Computed values

With optB88-vdW, we obtain for MgCd5S3Te3 (P3m1) (lattice fixed to that of MgHg5S3Te3) (remark: doubtful: the gap is so narrow that the bands may be crossed or inverted) a calculated band gap of 0.12 eV. Calculations on LaLuV2O8 (I-4m2) ((100) in-plane biaxial strain of -0.8%) with DFT-HSE06 yield a calculated band gap of 4.47 eV.